DFT results

SnGe17As2 [R3m] by r²SCAN+rVV10 → crystal elongation from the Wulff construction 1, surface area fraction of the dominant form on the equilibrium crystal shape 77 %